{"formula": "cadmium telluride", "case": "pair made of a vacant tellurium site and hydrogen in an interstitial position, charge -1", "xc": "DFT (r2SCAN)", "remark": "such values missed their lab check, which had only other elements", "initial-state Cd 3d BE shift vs. the perfect crystal (avg. of 2 atoms, 4.9 Å from defect center) [eV]": -0.21, "initial-state Te 3d BE shift vs. the perfect crystal (avg. of 4 atoms, 5.2 Å from defect center) [eV]": -0.42, "initial-state Cd 3d BE shift vs. the perfect crystal (avg. of 2 atoms, 6.2 Å from defect center) [eV]": -0.33}